DFT results

formula  symmetry  case  method  remark  result
Li5TlO4  P4_2/nmc, No. 137  fluorine replacing oxygen, site 8g at 0.25 0.13 0.91, in the growth that favours it most  r2SCAN with HSE06 band edges  further charges may be stable  formation energy with Fermi level at valence band top (charge +1) -1.34 eV
InAlO3  P6_3/mmc, No. 194  vacancy on the oxygen sublattice, site 4f at 1/3 2/3 0.09, in the growth that favours it most  r2SCAN with HSE06 band edges  further charges may be stable  formation energy with Fermi level at valence band top (charge +2) -3.33 eV; formation energy with Fermi level at valence band top (charge +1) -0.90 eV; formation energy with Fermi level at valence band top (charge 0) 1.87 eV